First-principles data

## Mg2HfZr3In6 (space group I4mm), at 1.5 GPa
r²SCAN+SOC results
density of states within about 0.4 eV of the Fermi level: 0.483 states/eV per atom

## BaLiN (space group I4mm, tetragonal)
GGA-PBEsol results
lowest optical phonon at the zone centre (negative if imaginary): -172.4 cm⁻¹

## Cd3In2GaP3Se3 (space group Cm), +1.6% biaxial strain in the (010) plane, other dimensions held
HSE06 results
calculated band gap: 1.20 eV

## ordered MgSn$_{0.5}$Si$_{0.5}$N$_{2}$ (space group I$\bar{4}$2m, tetragonal), at 5 GPa
PET-OMAD-S (machine-learned potential) results
mean lattice thermal conductivity at 300 K: 50.30 W/(m K)
lattice thermal conductivity across the c axis at 300 K: 53.97 W/(m K)
lattice thermal conductivity along the c axis at 300 K: 42.98 W/(m K)
mean lattice thermal conductivity at 300 K with a single isotope of each element: 56.24 W/(m K)